First-principles data

Formula & Space group & Case & Method & Remark & Result \\
\hline
GeSi2 & Fmmm & neutral V(Ge) (next to 2 Ge and 2 Si), calculated in a cell of 60 atoms & DFT-HSE06 & - & calculated gap between filled and empty levels 0.000 eV \\
barium strontium silicide BaSrSi & Pnma & - & DFT-r2SCAN & - & calculated gap between filled and empty levels 0.164 eV \\
AlGaPSb & P3m1 & neutral Sb(P) (site 1 of 3), calculated in a cell of 48 atoms & DFT-r2SCAN & - & calculated gap between filled and empty levels 0.025 eV \\
mercury lead oxide HgPbO3 & R-3 & neutral H(i), calculated in a cell of 40 atoms & r²SCAN+rVV10 & - & calculated gap between filled and empty levels 0.000 eV \\
Ga3In5P5Sb3 & P1 & Cd(Ga) (site 2 of 3), 1 out of 6 & DFT-HSE06 & - & calculated gap between filled and empty levels 0.000 eV \\
Sn2Zn2As3Sb & C2 & Cd(Zn), 1 out of 8 & N12 & - & calculated gap between filled and empty levels 0.082 eV \\
nickel vanadium oxide NiV2O6 & Amm2 & W(V) (7-fold site), 1 out of 8 & DFT-PBEsol & - & calculated gap between filled and empty levels 0.000 eV \\
In2Ga3AlAs6 & Pmm2 & Sn substituting for As (site 4 of 4), 1 in 12 & BEEF-vdW & - & calculated gap between filled and empty levels 0.000 eV \\
Cu2MgSiS3Se & Cm & Br(S) (site 2 of 2), 1 out of 12 & DFT (LDA) & - & calculated gap between filled and empty levels 0.061 eV \\
Föppl-structure LiO & - & Pb(Li) (site 1 of 2), 1 out of 36 & DFT-HSE06 & doubtful: the run may have ended in a false, metastable or unconverged electronic or spin state & calculated gap between filled and empty levels 0.000 eV \\
lithium niobium oxide Li2NbO3 & C2/m & vanadium dopant on a Nb site, 1 out of 6 & DD-r²SCANH & - & calculated gap between filled and empty levels 2.361 eV; net spin moment of the cell 2 μB; largest spin moment on one atom 1.609 μB \\
magnesium zinc oxide Mg7ZnO8 & Pmmm & neutral V(Mg) (site 3 of 4), calculated in a cell of 32 atoms & DD-r²SCANH & doubtful: the moment doesn't fit the electron count, so bands are partly filled on this k-mesh & calculated gap between filled and empty levels 0.000 eV; net spin moment of the cell 1 μB; largest spin moment on one atom 0.124 μB \\
chalcopyrite CuBS2 & - & Rh(Cu), 1 out of 8 & DFT-HSE06 & - & calculated gap between filled and empty levels 1.158 eV \\
titanium sulfide TiS3 & P21/m & I(S) (site 1 of 3), doped with 16.7% iodine & SCAN+rVV10 & - & calculated gap between filled and empty levels 0.000 eV \\
In2AsSb & I-42d & S(As), 1 out of 8 & r²SCAN+D3(BJ) & - & calculated gap between filled and empty levels 0.000 eV \\
tantalum phosphide TaP & I41md & Sn(Ta), 1 out of 18 & r²SCAN+rVV10 & - & calculated gap between filled and empty levels 0.000 eV \\
TiSnS2Se2 & P3m1 & P substituting for Se (site 3 of 4), 1 in 16 & rVV10 & doubtful: the moment doesn't fit the electron count, so bands are partly filled on this k-mesh & calculated gap between filled and empty levels 0.000 eV \\
indium aluminum antimonide In3Al2Sb5 & I-4m2 & neutral V(In) (site 1 of 2), calculated in a cell of 30 atoms & DFT-PBEsol & - & calculated gap between filled and empty levels 0.000 eV \\
In8P7Sb & R3m & neutral Cu(i), calculated in a cell of 48 atoms & MS0 & - & calculated gap between filled and empty levels 0.000 eV \\
cubic Laves phase PbAu2 & - & Bi(Pb), doped with 25% bismuth & DFT-r2SCAN & - & calculated gap between filled and empty levels 0.000 eV \\
galena (PbS) & Fm-3m & Se substituting for S, 12.5% Se & DFT (LDA) & - & calculated gap between filled and empty levels 0.041 eV \\
Si2Te & - & isolated sheet & PBEsol+D3 & - & calculated gap between filled and empty levels 0.000 eV \\
half-Heusler LuPtSb & F-43m & As substituting for Sb, 1 in 8 & DFT-HSE06 & - & calculated gap between filled and empty levels 0.100 eV \\
MnCd4Se4Te & I-4 & - & vdW-DF2 & - & calculated gap between filled and empty levels 0.179 eV \\